Task: estimate the GGA-PBEsol result for CsCl-type YRh (remark: doubtful).
Answer: density of electronic states g(E) within roughly 0.2 eV on either side of the Fermi level 0.522 states/eV per atom and average Fermi velocity 4.915 10⁵ m/s